Simulation summary

r²SCAN+rVV10 predicts that a cubic ScSe(100)/orthorhombic Bi2GeO5(110) junction, lattice match 2 has a shortest distance across the interface of 1.95 Å and an interface dipole of 0.587 eV.
r²SCAN+rVV10 gives a tetragonal Ti4O5(100)/tetragonal Ba3In2O6(001) junction (remark: this method failed a lab check: work of separation) a separation work of 1.62 J/m^2.
r²SCAN+rVV10 predicts that a cubic CuI(110)/hexagonal MoTe2(0001) junction has a separation work of 0.193 J/m^2, a shortest distance across the interface of 3.79 Å and an interface dipole of -0.161 eV.
r²SCAN+rVV10 predicts that a tetragonal Sn(100)/monoclinic ZrTe3(001) junction has a separation work of 0.562 J/m^2, a shortest distance across the interface of 3.21 Å and a ΔΦ (Sn relative to ZrTe3) of -0.722 eV.
r²SCAN+rVV10 predicts that a Ni(111) coating on ZnTiO3(10−14) has a metal–substrate distance of 1.33 Å.
r²SCAN+rVV10 with HSE06 band edges gives cubic BaZrO3(100) grown on PbFCl-type NdSF(001) (remark: 4f levels left out) a VBO (BaZrO3 − NdSF) of -1.71 eV and a CBO (BaZrO3 − NdSF) of 0.919 eV.
r²SCAN+rVV10 predicts that a cubic GaN(110)/hexagonal BaAgSb(10-10) junction has a separation work of 0.829 J/m^2, a shortest distance across the interface of 2.32 Å and an interface dipole of 0.530 eV.
r²SCAN+rVV10 predicts that P-4m2 InGaAs2(112) [zincblende (110)] on Pbam Ca2SnO4(010) has a separation work of 1.55 J/m^2, a shortest distance across the interface of 1.88 Å and an interface dipole of -0.254 eV.
r²SCAN+rVV10 gives a hexagonal BeO(11-20)/rhombohedral MgPdF6(0001) junction a separation work of 0.492 J/m^2, a shortest distance across the interface of 1.72 Å and an interface dipole of -2.08 eV.
r²SCAN+rVV10 with HSE06 band edges predicts that monoclinic MgWO4(010) grown on hexagonal BaNiO3(11-20) has a VBO (MgWO4 − BaNiO3) of -0.168 eV and a CBO (MgWO4 − BaNiO3) of 1.45 eV.
r²SCAN predicts that chalcopyrite BeSiAs2 [I-42d] has a smallest commensurate supercell area on Si(111) with at most 2% strain of 205 Å² and an epitaxial strain on Si(111) (best simple match) of 2.1 %.
r²SCAN+rVV10 gives a tetragonal Sn(100)/cubic Ir(100) junction a separation work of 3.90 J/m^2, a shortest distance across the interface of 2.65 Å and a ΔΦ (Sn relative to Ir) of -1.72 eV.
r²SCAN+rVV10 with HSE06 band edges gives orthorhombic GeSe(100) grown on trigonal PtS2(0001) a VBO (GeSe − PtS2) of 0.684 eV and a CBO (GeSe − PtS2) of 0.816 eV.
r²SCAN+rVV10 with HSE06 band edges gives orthorhombic SrV2O6(100) grown on cubic PbSe(111) a VBO (SrV2O6 − PbSe) of -3.84 eV and a CBO (SrV2O6 − PbSe) of 0.0551 eV.
r²SCAN+rVV10 predicts that a hexagonal CrSb(0001)/rhombohedral Ca2PI(0001) junction (remark: this method failed a lab check: work of separation) has a separation work of 0.462 J/m^2.
r²SCAN+rVV10 with HSE06 band edges predicts that spinel Mg2GeO4(110) grown on orthorhombic KNbO3(010) has a VBO (Mg2GeO4 − KNbO3) of -0.127 eV and a CBO (Mg2GeO4 − KNbO3) of 1.83 eV.